Simulation summary

When the (100) surface of Be2HgZn3S6 in C2 (11.1 Å film) is calculated with HSE06 hybrid DFT, the mean distance to the nearest neighbour is 2.175 Å, the distance between the film's outermost nuclei is 10.06 Å and the shortest distance between two atoms is 2.034 Å.
When GaAl3As4 in P3m1 is calculated with B3LYP, the calculated widest gap near the Fermi level is 2.281 eV and the calculated gap between filled and empty levels is 2.281 eV. Measurements on Ga0.25Al0.75As (alloy, F-43m) find a band gap of 2.0 eV (300 K, indirect, Schottky barrier photoresponse).
When ZrNiSi2 in Cmcm is calculated with BLYP, the density of states within about 0.4 eV of the Fermi level is 0.252 states/eV per atom.
We ran TM on a titanium-on-indium substitution (Ti_In) in InAl4BAs6 in P3m1 (1 of 4 replaced) (remark: doubtful: it includes the strain energy of another functional's geometry) and found that its substitution energy is -0.4 eV.
We ran DFT (PBEsol) on a (110) thin film of TiMo2 (≈11 Å thick, Ti → Ta substitution at the outermost Ti sites) and found that its work function is 4.7 eV.
We ran optPBE-vdW on a carbon-on-germanium substitution (C_Ge) (site 2 of 6) in ordered Sn0.3Ge0.6Si0.1 in Cm (1 of 18 replaced) and found that its substitution energy is 2.3 eV.
When the (100) face of MgPb2SSe2 in Imm2 (thickness t = 10.2 Å) is calculated with vdW-DF3-opt2 (remark: doubtful: the gap is so narrow that the bands may be crossed or inverted), the calculated band gap is 0.1 eV.
When Zr substituting for Ca in Sr5Ca in Pmmn (1 in 4) is calculated with r2SCAN meta-GGA, the lattice constant a is 5.924 Å, the lattice constant b is 12.57 Å, the lattice constant c is 8.475 Å, the mean distance from the doped site to its 12 nearest neighbours is 4.062 Å and the change in volume per atom is -4.006 %.
When BaPdO3 in P63mc is calculated with DFT-LDA (remark: doubtful: it includes the strain energy of another functional's geometry), the formation energy is -1.9 eV/atom.
When ordered Cd0.8Zn0.2O in R3m is calculated with r2SCAN meta-GGA, the volume is 15 Å³/atom.
When the (100) surface of BaPd2GeAs in I4/mmm (8.8 Å film) is calculated with DFT (PBEsol), the density of states within about 0.2 eV of the Fermi level is 0.502 states/eV per atom.
When As substituting for S in Be2Zn3SSe4 in I-4m2 (1 in 5) is calculated with r2SCAN meta-GGA, the net spin moment of the cell is 1 μB and the largest spin moment on one atom is 0.294 μB.
When ordered In0.2Al0.8Sb in I-4m2 is calculated with HSE06 hybrid DFT, the volume is 30 Å³/atom.
We ran PBEsol+D3(BJ) on SrPF in Cmcm and found that its density of states within about 0.4 eV of the Fermi level is 0.152 states/eV per atom.
We ran r²SCAN+D3(BJ) on Cd3HgS2SeTe in Amm2 (remark: doubtful: it includes the strain energy of another functional's geometry) and found that its formation energy is -0.6 eV/atom.
When the (10-10) surface of ScCoGe in P-62m (5.5 Å film) is calculated with MACE-MPA-0 (machine-learned potential), the surface energy is 1.9 J/m2.
We ran DFT-LDA on V6Mo in P-1 and found that its density of states within about 0.4 eV of the Fermi level is 1.415 states/eV per atom.
When TaTe4 in P4/mcc is calculated with DFT (PBEsol), the formation energy is -0.3 eV/atom.
When InGaAl3As3Sb2 in C222 is calculated with r2SCAN meta-GGA, the formation energy is -0.4 eV/atom.
When neutral hydrogen in an interstitial position (H_i) in HfMo2 in Fd-3m (calculated in a cell of 24 atoms) is calculated with rMS-RPBEl, the density of states within about 0.4 eV of the Fermi level is 0.536 states/eV per atom.
We ran optB88-vdW on a neutral Cu-on-Ir antisite in La2Ir2Cu in C2/m (30-atom cell) and found that its density of states within about 0.4 eV of the Fermi level is 0.632 states/eV per atom.
When neutral tellurium on the sulfur site (Te_S) (site 6 of 6) in Hf3Zr2S6Te4 in P1 (supercell size: 30 atoms, reference: pure elements) is calculated with optB88-vdW (remark: doubtful: it includes the strain energy of another functional's geometry), the formation energy is 1.2 eV.
When Pb substituting for Bi in RbK2BiI6 in R3 (1 in 4) is calculated with DD-r²SCANH, the calculated widest gap near the Fermi level is 3.081 eV, the net spin moment of the cell is 1 μB and the largest spin moment on one atom is 0.122 μB.
We ran HSE06 hybrid DFT on the (110) face of Ta3Mo3C4 in P4mm (thickness t = 4.4 Å) and found that its density of states within about 0.2 eV of the Fermi level is 0.273 states/eV per atom.